Calculated properties

Sr2NbN3 (space group C2/c), (010) surface
functional: r²SCAN+rVV10
ionisation energy: 2.48 eV

(100)-oriented Ag2SnTe2Se surface (space group Cmc21, no. 36)
functional: r²SCAN+rVV10
ionisation energy: 5.07 eV